DFT results

Formula, Symmetry, System, Functional, Remark, Result
pristine hexagonal La2O3(0001), -, "Cl atom (in ClH2Si; bonded to Si, and to La of the surface) of reacted SiH2Cl2 (split into ClH2Si (on La and O) and Cl (on La)), coverage 0.83 per nm²", r²SCAN on r²SCAN+rVV10 geometries, "other products may be lower; a little less sure, as it converged slowly", "Cl Bader charge (core-hole state, incl. hole charge) 0.00 e; number of electrons gained by the adsorbate on core-hole formation from Bader analysis, which overestimates the charge transfer 0.14"
VN (vanadium(III) nitride), P-6m2, "Cl bound to the V vacancy, Cl next to 6 N and 3 V", DFT (r2SCAN), -, Bader charge on Cl -0.22 e; volume of the Cl atom's Bader basin 12.9 Å^3
bare Ag(111), -, "Cl atom (bonded to 3 Ag of the surface) of the adsorbed product of the step MoCl5 → MoCl4* + Cl*, coverage 0.87 per nm²", r²SCAN on r²SCAN+rVV10 geometries, may be in another magnetic state; the product may have lower forms, "ground-state QTAIM charge of Cl -0.53 e; Cl Bader charge (core-hole state, incl. hole charge) 0.01 e; number of electrons gained by the adsorbate on core-hole formation from Bader analysis, which overestimates the charge transfer 0.67"
hydroxylated (0001) slab of wurtzite ZnO (bridging OH: 5.6 nm⁻²), -, "Cl atom (bonded to Si, and to Zn of the surface) of intact adsorbed SiH2Cl2, coverage 0.92 per nm²", r²SCAN on r²SCAN+rVV10 geometries, "the slab has an unscreened polarization field; at best metastable, as a reacted form is lower; a bond of the surface opens", "ground-state QTAIM charge of Cl -0.74 e; Cl Bader charge (core-hole state, incl. hole charge) -0.02 e; number of electrons gained by the adsorbate on core-hole formation from Bader analysis, which overestimates the charge transfer 0.19"
bare Cu2O(111) surface, -, "Cl atom (bonded to Cu of the surface) of reacted SiMe3Cl (split into C3H9Si (on Cu and O) and Cl (on Cu)), coverage 0.81 per nm²", r²SCAN on r²SCAN+rVV10 geometries, "another termination may be more stable; the surface is metastable, as it has a lower form; includes a rearrangement of the slab; other products may be lower", "ground-state QTAIM charge of Cl -0.60 e; Cl Bader charge (core-hole state, incl. hole charge) 0.03 e; number of electrons gained by the adsorbate on core-hole formation from Bader analysis, which overestimates the charge transfer 0.33"
pristine (101) facet of anatase TiO2, -, "Cl atom (bonded to Cl, and to Ti of the surface) of intact adsorbed Cl2, coverage 0.86 per nm²", r²SCAN on r²SCAN+rVV10 geometries, -, ground-state QTAIM charge of Cl 0.00 e
α-cristobalite SiO2(101) with 2.4 OSiMe3 and 2.4 OH per nm², -, "Cl atom (bonded to Mo; one of 3 alike) of intact adsorbed MoCl5, coverage 0.61 per nm²", r²SCAN on r²SCAN+rVV10 geometries, "one of several forms of this termination; less sure, as electrons probably drifted into a level that the hole pulls down", "Cl Bader charge (core-hole state, incl. hole charge) 0.10 e; number of electrons gained by the adsorbate on core-hole formation from Bader analysis, which overestimates the charge transfer 0.20"
amorphous HfO2 surface at a coverage of 6.7 F atoms per nm², -, "Cl atom (bonded to Si, and to Hf of the surface) of intact adsorbed SiMe3Cl, coverage 0.84 per nm²", r²SCAN on r²SCAN+rVV10 geometries, "one small patch, and a learned potential made the glass; the surface is metastable, as it has a lower form", "ground-state QTAIM charge of Cl -0.77 e; Cl Bader charge (core-hole state, incl. hole charge) -0.01 e; number of electrons gained by the adsorbate on core-hole formation from Bader analysis, which overestimates the charge transfer 0.10"
clean Al(111) surface, -, "Cl atom (bonded to Ta, and to Al of the surface; Cl-Ta 2.46 Å, Cl-surface Al 2.59 Å) of intact adsorbed TaCl5, coverage 0.91 per nm²", r²SCAN on r²SCAN+rVV10 geometries, -, "ground-state QTAIM charge of Cl -0.69 e; Cl Bader charge (core-hole state, incl. hole charge) -0.08 e; number of electrons gained by the adsorbate on core-hole formation from Bader analysis, which overestimates the charge transfer 0.73"
"bare CoSi2(111), ending in a Si-Co-Si trilayer", -, "Cl atom (bonded to Si of the surface) of reacted MoOCl4 (split into Cl2MoO (on Co and Si), Cl (on Si) and Cl (on Co and Si)), coverage 0.91 per nm²", r²SCAN on r²SCAN+rVV10 geometries, other products may be lower, "ground-state QTAIM charge of Cl -0.75 e; Cl Bader charge (core-hole state, incl. hole charge) -0.05 e; number of electrons gained by the adsorbate on core-hole formation from Bader analysis, which overestimates the charge transfer 0.48"
bare TiN(100), -, "Cl atom (bonded to Mo, and to Ti of the surface; one of 3 alike) of intact adsorbed MoOCl4, coverage 0.86 per nm²", r²SCAN on r²SCAN+rVV10 geometries, "partly dissociated, with a bond stretched by over 18%; may be in another magnetic state; may include a change of magnetic state", "Cl Bader charge (core-hole state, incl. hole charge) -0.02 e; number of electrons gained by the adsorbate on core-hole formation from Bader analysis, which overestimates the charge transfer 0.66"
clean Ta(110) surface, -, "Cl atom (bonded to 3 Ta of the surface; one of 2 alike) of the adsorbed product of the step WCl4* → WCl3* + Cl* (earlier: WCl5 dissociates at its bond to Cl), coverage 0.81 per nm²", r²SCAN on r²SCAN+rVV10 geometries, the product may have lower forms, "ground-state QTAIM charge of Cl -0.73 e; Cl Bader charge (core-hole state, incl. hole charge) -0.17 e; number of electrons gained by the adsorbate on core-hole formation from Bader analysis, which overestimates the charge transfer 0.49; spread of the Cl 2p3/2 initial-state shifts across like atoms (highest minus lowest) 0.19 eV"
4H-carborundum, P6_3mc, "Cl incorporated on the C sublattice neighboring Al incorporated on the Si sublattice, 4H polytype, charge -2, on the C site with 4 Si at 1.88 to 1.90 Å and the Si site with 4 C at 1.88 to 1.89 Å, atom: Cl with 3 Si at 2.15 to 2.61 Å and 1 Al at 2.23 Å, part of the defect", DFT (r2SCAN), -, Cl Bader charge q (ground state) -0.91 e
"(2×2)-O/Ru(0001) (0.25 ML, hcp hollow)", -, "Cl atom (bonded to P; one of 3 alike) of intact adsorbed PCl3, coverage 0.99 per nm²", r²SCAN on r²SCAN+rVV10 geometries, "at best metastable, as a reacted form is lower", "ground-state QTAIM charge of Cl -0.53 e; Cl Bader charge (core-hole state, incl. hole charge) 0.03 e; number of electrons gained by the adsorbate on core-hole formation from Bader analysis, which overestimates the charge transfer 0.66"
clean (0001) face of Al2O3 in the alpha phase, -, "Cl atom (in BCl2; bonded to B) of the adsorbed product of the step BCl3 → BCl2* + Cl*, coverage 0.73 per nm²", r²SCAN on r²SCAN+rVV10 geometries, the product may have lower forms, "ground-state QTAIM charge of Cl -0.70 e; Cl Bader charge (core-hole state, incl. hole charge) 0.03 e; number of electrons gained by the adsorbate on core-hole formation from Bader analysis, which overestimates the charge transfer 0.18"
bare GaAs(110) surface, -, "Cl atom (bonded to Cl, and to Ga of the surface) of intact adsorbed Cl2, coverage 0.74 per nm²", r²SCAN on r²SCAN+rVV10 geometries, "at best metastable, as a reacted form is lower", ground-state QTAIM charge of Cl -0.24 e